With MACE-MPA-0+D3(BJ) (machine-learned potential), we obtain for MgCd3HgSeTe4 [Cm] a transverse speed of sound in a polycrystal of 1.422 km/s and an elastic Debye temperature of 147.8 K.

With HSE06 hybrid DFT, we obtain for the trigonal LaAlSi2(11-20) surface [P-3m1, #164] (8.3 Å thick) a density of states within about 0.2 eV of the Fermi level of 0.299 states/eV per atom.